Calculated properties

Calculations on a parallel two-layer stack of MgBr2 on ZrSe2 during interlayer slip from the AbC AbC state to the AbC BcA state (stacking written from the bottom layer up, anion sites capitalized, lattice mismatch fully accommodated by strain) with r²SCAN+rVV10 (remark: not checked against measurements) yield a barrier to interlayer sliding from the AbC AbC stacking order of 16.87 meV per unit cell, an area-normalised sliding barrier from the AbC AbC stacking of 1.347 meV/Å², a sliding barrier out of AbC BcA stacking of 7.68 meV per unit cell and a peak interlayer shear stress out of AbC AbC stacking of 281 MPa.